Simulation summary

r2SCAN+rVV10 run on bare (111) face of copper, reaction [C3H7O]* + Ru(EtCp)2 → EtCp* + [C3H7O]Ru(EtCp) (Ru(EtCp)2 = bis(ethylcyclopentadienyl)ruthenium) at a full inhibitor layer of isopropanol (bound by iPrOH → C3H7O* + ½ H2; 3.4 per nm²), less one molecule per cell,, 1.48 nm² supercell (remark: not checked against measurements) finished: ΔE_r for non-interacting reactants going to non-interacting products = 2.16 eV